Computed values

Q: What does DFT (r2SCAN) give for CdZnGe2As4 (I-4)?
A: The frequency of the highest phonon mode is 276 cm-1, the maximum longitudinal phonon frequency at the Gamma point is 276 cm-1, the mean phonon frequency is 166 cm-1, the Debye temperature from the mean phonon frequency is 318 K, the largest phonon band gap is 13 cm-1 and the zero-point energy (ZPE) is 30.9 meV/atom.

Task: estimate the DFT (r2SCAN) result for SrTiTeO6 (P312).
Answer: frequency of the highest polar LO mode 736 cm-1

Task: estimate the r²SCAN+SOC result for positive charge carriers (holes) in gamma-germanium monoselenide (P63mc) (remark: The undoped crystal's own electrons and holes change the coefficient by 10 μV/K or more up to 10¹⁹ per cm³ at 300 K, up to 10²⁰ at 600 K and up to 10²⁰ at 900 K, and the second set's often at heavier doping and lower temperature too. Those values, of which some even have their sign reversed, hang on the gap, and on giving electrons and holes the same relaxation time. r2SCAN usually makes a gap too narrow. HSE06 gives these bands a gap of 0.21 eV).
Answer: thermopower S with 1e+18 carriers/cm³ at 600 K -93 μV/K, thermopower S with 1e+19 carriers/cm³ at 600 K -53 μV/K and thermopower S with 1e+20 carriers/cm³ at 600 K 115 μV/K

Q: What does DFT (r2SCAN) give for CuTiF6 (P-1) (at 300 K)?
A: The lattice thermal conductivity is 2.9 W/(m·K), the lattice contribution to thermal conductivity in the isotopically pure limit is 2.9 W/(m·K), the κ_lat (grain size 100 nm) is 2.6 W/(m·K), the lattice thermal diffusivity (D_lat) is 1.1 mm²/s, the isochoric heat capacity Cv is 2.71 MJ/(m³ K) and the heat-capacity-weighted relative anharmonic linewidth (% of phonon frequency) is 5.5.

Q: What does DFT (r2SCAN) give for SrCo2Al9 (P6/mmm)?
A: The F_vib(50 K) is 46 meV/atom, the F_vib(100 K) is 44 meV/atom, the F_vib(200 K) is 32 meV/atom, the F_vib(298 K) is 11 meV/atom, the F_vib(600 K) is -93 meV/atom and the F_vib(1000 K) is -291 meV/atom.

Task: estimate the DFT (r2SCAN) result for CsVN2 (Fd-3m).
Answer: F_vib(50 K) 61 meV/atom, F_vib(100 K) 58 meV/atom, F_vib(200 K) 43 meV/atom, F_vib(298 K) 21 meV/atom, F_vib(600 K) -85 meV/atom and F_vib(1000 K) -280 meV/atom

Q: What does HSE06+SOC give for Hf2ZrNi4Bi4 (I-42m)?
A: The carrier concentration n = p in the undoped material at 300 K is 1.4e+14 cm^-3, the carrier concentration n = p in the undoped material at 600 K is 2.3e+17 cm^-3 and the carrier concentration n = p in the undoped material at 900 K is 3.9e+18 cm^-3.

Task: estimate the DFT (r2SCAN) result for calcium indate (Pnma).
Answer: Fröhlich α (electrons) 1.59, electron polaron stabilization energy 91 meV, conduction-band polaron mass 0.38 mₑ and average longitudinal optical (LO) phonon energy 56 meV